r2SCAN with semicore states predicts that an O atom (bonded to 1 In, 2 Ga and 1 Zn at 1.82 to 2.30 Å) in amorphous indium gallium zinc oxide with an atomic ratio of In:Ga:Zn = 2:2:1 (defect-free, melt-quenched sample 4) (remark: such values missed their lab check; a learned potential made the glass) has a C_Q(¹⁷O) of -3.66 MHz. r2SCAN+rVV10 on r2SCAN geometries predicts that decohesion at a (100) layer of indium atoms substituting for silicon in silicon [#227] (1.69 In atoms/nm² (1 per 4 primitive surface cells), charge-neutral supercell, cleaved between atomic layers 1.36 Å apart) (remark: not checked against measurements) has a change in the work of rigid separation from the pure host value, per indium atom of -2.24 eV, a maximum traction under rigid separation (estimated at the r2SCAN peak-traction opening) of 28.8 GPa and a peak traction change Δσ_max/σ_max,0 relative to the pure crystal (estimated at the r²SCAN peak opening) of -14.9 %. rev-vdW-DF2//r2SCAN+rVV10 predicts that the reaction MoO2Br2 → MoOBr2* + O* on bare Ru(0001) (1.01 nm² cell) (remark: r2SCAN+rVV10 missed its lab check on barriers; a higher saddle may lie on the way; a lower path may exist; a structure isn't fully relaxed) has a transition-state energy relative to the separated reactants of -2.23 eV. LDA gives Hf0.5Zr0.5O2 in the polar orthorhombic Pca2_1 structure with Al replacing 12.5% and Ti replacing 6.25% of the cations, charge-balanced by vacancies on 3.12% of the O sites (unstressed, one Hf13Zr13Al4Ti2O62 special quasi-random structure, single-domain, long axis labelled 1, positive 3 along the polarization relative to the fluorite parent phase) (remark: not checked against measurements; a more distorted form of the stress-free polar phase is lower) a d33,f (clamped film, along c) of -6.24 pm/V. HSE06 gives a Zn_i center in indium antimonide (remark: an unsure finite-size correction; a lower state may be missing; spin-orbit coupling matters here, and is left out; a less sure level; a charge may not be stable; this method missed its lab check) a double donor level (+1/+2) above Ev of 0.18 eV and a double donor level (+1/+2) below Ec of 0.18 eV. r2SCAN+rVV10 predicts that Sr-substituted Pbca ZrO2 (antipolar orthorhombic), Sr/(all cations) = 3.12%, compensating O vacancy site fraction = 1.56% (+2% biaxial strain relative to the polar phase's (111) plane, lowest-energy orientation for this phase, one Zr31SrO63 SQS cell) (remark: not checked against measurements) has a pseudocubic lattice parameter, shortest axis of 5.101 Å, a bpc (apc ≤ bpc ≤ cpc) of 5.147 Å and a max(apc, bpc, cpc) of 5.320 Å. r2SCAN gives Fe3Al2Si4 [Cmcm] (r2SCAN structure, axes a < c < b) a Fermi velocity averaged over the Fermi surface of 5.55 ×10⁵ m/s. CCSD(T)//ωB97X-D3(BJ) gives SiFBr → SiBr + F (gas phase) (remark: not checked against measurements) a ΔE_diss(0 K) of 6.25 eV. transition-state theory on HSE06-D3(BJ)//r2SCAN+rVV10 with a CCSD(T) cluster correction gives the etch step (*NH)(*O)2SiF + HF(g) + HF(g) → (*NH)(*O)SiF2 + *OH + HF(g) (HF breaking the Si-O back bond, with a second HF as the proton's relay; NH in place of one of the site's O neighbours) on α-cristobalite SiO2(101) at a single-silanol coverage of 4.9 groups/nm² (1.63 nm² slab model) (remark: r2SCAN+rVV10 missed its lab check on barriers; a higher saddle may lie on the way) a log₁₀ of the surface reaction rate constant k (s⁻¹) from the adsorbed state at 25 °C of -17.2, a log₁₀ of the surface reaction rate constant k (s⁻¹) from the adsorbed state at 250 °C of -4.9 and a log₁₀ of the surface reaction rate constant k (s⁻¹) from the adsorbed state at 600 °C of 1.6. transition-state theory on r2SCAN+rVV10 predicts that the reaction RuCp2 → Ru(C5H5)* + C5H5* (RuCp2 = bis(cyclopentadienyl)ruthenium) on Cu2O(100) with 5.6 bridging OH per nm² (a model of copper's native oxide) (1.43 nm² cell, gas at 10 Pa) (remark: this method missed its lab check on sticking probabilities; the product can fall back, so it assumes a further step that takes 1 s; with estimated vibrations) has a log10 of the net turnover frequency in s⁻¹ at 150 °C, neglecting competing reactions of -31.4, a log10 of the net turnover frequency in s⁻¹ at 250 °C, neglecting competing reactions of -27.9, a log10 of the net turnover frequency in s⁻¹ at 350 °C, neglecting competing reactions of -25.5 and a log10 of the net turnover frequency in s⁻¹ at 450 °C, neglecting competing reactions of -23.7. LAK on r2SCAN geometries predicts that an In atom (bonded to 5 O; 3.00 Å from the defect) at an O vacancy (charge +2; the missing O was bonded to 3 In; nearest metals In at 2.3 Å, In at 2.5 Å, In at 3.0 Å, In at 3.2 Å and In at 3.3 Å) in amorphous indium gallium zinc oxide with an atomic ratio of In:Ga:Zn = 5:1:6 (remark: such values missed their lab check, which had only other elements; a learned potential made the glass; includes a lasting rearrangement of the glass) has a nuclear quadrupole interaction constant C_Q(¹¹⁵In) of 194 MHz. r2SCAN on HSE06 geometries gives a nearest-neighbor N_O–N_O pair in monoclinic hafnia (charge +1, spin 1/2, on the O site with 3 Hf at a mean 2.08 Å and the O site with 3 Hf at a mean 2.08 Å, about C1 symmetry, nucleus: Hf with 6 O at 2.06 to 2.27 Å and 1 N at 2.20 Å, 3.01 Å from the atom with the most spin) (remark: the isotropic part lacks core polarization) a Hf-177 isotropic HFCC of 87.8 MHz and a ¹⁷⁷Hf dipolar HFC A_dip (A∥ = A_iso + 2A_dip) of 5.33 MHz. PBEsol on HSE06 geometries predicts that a nearest-neighbor Va_Al–Va_O pair in theta-aluminum oxide [#12] (charge -2, spin 1/2, on the Al site with 4 O at a mean 1.77 Å and the O site with 3 Al at a mean 1.83 Å, about Cs symmetry, nucleus: O with 3 Al at 1.77 to 1.89 Å, 1.86 Å from the atom with the most spin, mean of 2 alike) has an isotropic hyperfine parameter a for ¹⁷O of -20.4 MHz, a ¹⁷O dipolar hyperfine coupling T (A∥ = a_iso + 2T) of -2.00 MHz, a ¹⁷O CQ of 3.11 MHz and a spin density integrated over the atom's Voronoi cell of 0.018 electrons. r2SCAN predicts that an O atom (bonded to 2 In and 1 Ga; 2.88 Å from the defect) at an O vacancy (charge +2; the missing O was bonded to 1 In and 2 Ga; nearest metals Ga at 1.9 Å, Ga at 2.0 Å, In at 2.4 Å, Ga at 3.3 Å and Ga at 3.5 Å) in amorphous InGaZnO4 of low density (4.75 g/cm³) (remark: not checked against measurements; a learned potential made the glass; without the cell's charged background, about 0.2 eV higher per unit of positive charge; with the core hole its sign may differ) has an initial-state O 1s binding energy relative to the average for oxygen in the defect-free film of 0.63 eV and an initial-state O 1s core-level shift (CLS) from the same atom's binding energy in the pristine structure of 0.70 eV. optB88-vdW//rev-vdW-DF2 predicts that the reaction C2* → 2 C* on Mo/N-terminated β-Mo2N(001) (remark: not checked against measurements) has a ΔEr (each adsorbed species calculated separately) of -1.42 eV. r2SCAN+rVV10 gives the reaction OH* + EtOH → OEt* + H2O (EtOH = ethanol) on TiN(111) capped by 1 ML O in the next-layer N positions, with one in three O bearing H (slab cell with a surface area of 0.93 nm²) (remark: not checked against measurements) a ΔE_rxn (separated reactants → adsorbed products) of -0.96 eV, an E(separated products) − E(separated reactants) of -0.29 eV and a reaction energy for desorption of the gaseous product of 0.67 eV. LC-ωPBE-D3(BJ)/SMD//B3LYP-D4 gives the aqueous cleavage of the Si-O bond of Si(OH)2-O in the ring Si(OH)2O(Si(OH)2O)2 (a cluster model of strained SiO2) by water (3 further explicit waters, in pure water, associative path) (remark: this method missed its lab check) a relative Gibbs energy of the pre-reactive complex (25 °C, separated reactants as zero) of -1.8 kJ mol⁻¹, a free energy ΔG of the reaction intermediate referenced to infinitely separated reactants (adduct, 25 °C) of 72.4 kJ mol⁻¹, a ΔG(separated reactants → TS2) for Si–O bond cleavage with transfer of hydrogen at 25 °C of 80.8 kJ mol⁻¹ and a G(product complex) − G(separated reactants) at 25 °C of 8.2 kJ mol⁻¹. PBEsol + Boltzmann transport with a constant mean free path predicts that C5Y4 [#55] (at the r2SCAN equilibrium geometry, lattice constants ordered c < a < b) (remark: not checked against measurements) has an orbital magnetoresistance with the field perpendicular to the current (three-axis average, field × mean free path = 100 T nm) of 0.99 %, an orbital magnetoresistance with the field perpendicular to the current (three-axis average, field × mean free path = 1000 T nm) of 27 %, a longitudinal orbital MR ratio [ρ(B) − ρ(0)]/ρ(0) at Bℓ = 100 T nm, three-axis mean of 0.55 % and a longitudinal orbital MR ratio [ρ(B) − ρ(0)]/ρ(0) at Bℓ = 1000 T nm, three-axis mean of 14 %. HSE06 gives O vacancy close to the GaN(0001)/HfO2 interface (interface 1 between GaN (Ga face, (0001)) and amorphous HfO2, 2.5 Å into the HfO2, 3 Hf nearest neighbours) (remark: one site in one model; the defect moves or rebonds away from this site) a net spin magnetic moment in charge state 0 of 0.00 Bohr magnetons and a shortest Hf–Hf internuclear distance across the vacancy with defect charge q = 0 of 3.49 Å. r2SCAN-D4//ωB97X-D3(BJ) gives dissociative electron attachment to gas-phase AsH2(SH) yielding H⁻ and AsH(SH) (remark: not checked against measurements) a thermochemical reaction threshold ΔE(0 K) of 2.09 eV. ωB97M-V without VV10//ωB97X-D3(BJ) gives gaseous GaF2Cl (name: chlorodifluorogallium) (remark: not checked against measurements) a static electronic polarizability (αxx + αyy + αzz)/3 of 5.74 Å^3. ωB97X-D3(BJ) predicts that gaseous GaFI⁺ (singlet, cation of: fluoroiodogallium) has a mode 1 harmonic frequency (4 modes sorted low to high) of 124 1/cm, a mode 2 harmonic frequency (4 modes sorted low to high) of 125 1/cm, a mode 3 harmonic frequency (4 modes sorted low to high) of 296 1/cm and a mode 4 harmonic frequency (4 modes sorted low to high) of 822 1/cm. HSE06-D3(BJ)//r2SCAN+rVV10 predicts that the reaction Si2H6(g) + H* → SiH3* + SiH4(g) (exchange with a surface group; the molecule's Si atom bonds to the surface group's H atom, and the rest of the molecule stays on the surface) at a surface P atom on (001)-oriented InP (2×2 surface, H-covered) (one H on each dimer, 1.39 nm² cell) (remark: not checked against measurements) has a binding energy of the reactant to the surface (negative if bound) of -0.66 eV, a net energy change from isolated reactants to isolated products of -0.05 eV, a net energy change for adsorption plus surface reaction, starting from separated reactants and excluding product desorption of -0.16 eV and a ΔE for desorption of the volatile product of 0.12 eV. RPBE//r2SCAN+rVV10 predicts that the removal of one surface atom as AlCl3(g) on aluminum (111) surface, bare before adsorption, with 3.6 × 10¹⁴ Cl atoms/cm² adsorbed (A = 0.83 nm² per surface cell) (remark: not checked against measurements; a rebuilt layer, which a real surface needn't reach; an upper bound) has an energy cost of removal at the easiest site found, with any ligands abstracted from the surface of 0.35 eV. HSE06 (partly with r2SCAN force constants) + T-matrix and Boltzmann transport predicts that a H_i center in gallium phosphide (charge state -1, free-carrier scattering neglected, defect concentration 1 × 10²⁰ cm⁻³) (remark: the same calculation in r2SCAN missed its lab check on dopants that give free carriers; the defect's scattering is probably a little low) has a mean phonon-defect scattering rate at 0.5 THz (force-constant perturbation only) of 0.014 ns⁻¹, a mean phonon-defect scattering rate at 1 THz (force-constant perturbation only) of 0.30 ns⁻¹, a mean phonon-defect scattering rate at 1.5 THz (force-constant perturbation only) of 4.3 ns⁻¹, a mean phonon-defect scattering rate at 2 THz (force-constant perturbation only) of 180 ns⁻¹ and a mean phonon-defect scattering rate at 3 THz (force-constant perturbation only) of 55 ns⁻¹. r2SCAN-D4//ωB97X-D3(BJ) gives gaseous SiH3(SiMe3) (name: (trimethylsilyl)silane) an adiabatic ionisation potential (AIP) of 8.34 eV. r2SCAN predicts that boron arsenide [#216] (under [111] uniaxial tensile stress) (remark: not checked against measurements) has an ε_eng at peak tensile stress of 15 %. LAK on r2SCAN geometries predicts that an O atom (bonded to 3 In; 3.58 Å from the defect) at an O vacancy (charge +2; the missing O was bonded to 4 In; nearest metals In at 2.1 Å, In at 2.2 Å, In at 2.4 Å, In at 2.8 Å and In at 3.6 Å) in amorphous indium zinc oxide with an atomic In:Zn ratio of 5:1 (remark: such values missed their lab check; a learned potential made the glass) has a C_Q(¹⁷O) of 3.13 MHz. HSE06//r2SCAN+rVV10 predicts that 4H-SiC(0001), with one H on each top Si atom, after adsorbing 6.1 HCl per nm² (A = 0.98 nm² per surface cell) (remark: a rebuilt layer, which a real surface needn't reach; on the hexagonally stacked one of this polytype's two terraces; r2SCAN+rVV10 missed its lab check on level shifts) has a valence band maximum of the slab's upper half relative to vacuum of -6.50 eV and a LUMO level of the upper half of the slab relative to vacuum of -3.32 eV. r2SCAN+rVV10 gives the reaction Hf-O + NH3 → Hf-NH2 + H-O of one molecule with one Hf-O bond in amorphous HfSiO4 network (one site chosen for a low-lying TS, d(Hf–O) = 1.93 Å, ∠Hf–O–Hf = 144°, 6 O on the attacked Hf, 2 Hf on the leaving O) (remark: this method missed its lab check on reaction energies; a learned potential made the glass; other bonds change too; the search is unsure in glasses with a metal; the attacked bond doesn't fully break) a free energy change of the reaction at 25 °C with every gaseous species at 1 bar of -0.37 eV, a free energy change of the reaction at 400 °C with every gaseous species at 1 bar of 0.26 eV and a free energy change of the reaction at 900 °C with every gaseous species at 1 bar of 1.05 eV. r2SCAN predicts that an O atom (bonded to 3 In and 1 Zn; 3.93 Å from the defect) at an O vacancy holding two H (charge 0; as two H on metals; the missing O was bonded to 4 In; nearest metals In at 2.1 Å, In at 2.2 Å, In at 2.2 Å, In at 2.3 Å and Zn at 3.5 Å) in amorphous indium zinc oxide with an atomic In:Zn ratio of 1:1 (remark: not checked against measurements; a learned potential made the glass; with the core hole its sign may differ) has an initial-state O 1s binding energy relative to the average for oxygen in the defect-free film of -0.01 eV and an initial-state O 1s core-level shift (CLS) from the same atom's binding energy in the pristine structure of -0.01 eV. one-shot HSE06 on r2SCAN+rVV10 orbitals and geometries gives a slab model of the orthorhombic Pca21 Hf0.5Zr0.5O2 (011) surface (free-standing, 4 cation layers) (polar axis c, Hf and Zr in alternate planes, 1×2 cell, with 1 × (O²⁻ added on the positive face and O²⁻ taken off on the negative face) per 75 Å² cell, faces named by its polarization as cut) (remark: not checked against measurements; the film left that phase as it relaxed, and what it became depends on the search; the k-mesh can miss a band edge) an IE (positive polar face) of 7.36 eV, an IE of the P⁻ face of 6.62 eV, a P+ surface electron affinity of 2.32 eV, an EA of the negatively polarized surface of 1.58 eV and a calculated band gap (counting any surface states) of 5.04 eV.